Calculated properties

Si dangling bond (backed by three N) with P in place of the Si near the interface of SiO2 on Si3N4 (model 2), 2.3 Å into the amorphous Si3N4 from interface 1; TASK (remark: one site in one model; shallow levels aren't counted; the defect moves or rebonds away from this site; its depth differs with its charge); stable charge state at the VBM of amorphous Si3N4 0.00 e; thermodynamically stable charge state for EF at the a-Si3N4 CBM -2 e